Calculated properties

1. Cs2CuAgCrTe4 (Cm): r²SCAN mean distance from Cu to its 6 nearest neighbours 2.723 Å, mean distance from Ag to its 6 nearest neighbours 2.766 Å